DFT results

Formula; Space group; Case; Method; Remark; Result
LiThNTe; R-3m; -; r²SCAN+D4; -; formation energy -1.68 eV/atom
In2GaP3; P3m1; -2.25% biaxial strain in the (0001) plane, other dimensions held; r2SCAN; -; calculated minimum vertical band gap 1.143 eV
OsSi2; Fm-3m; on the lattice of FeSi2; HSE06; without LO-TO splitting; highest-frequency Γ mode without LO–TO splitting 421 cm^-1
Pb4Se3S5; Cm; -; PET-OMat-S (machine-learned potential); -; cell volume per atom 28.3 Å3/atom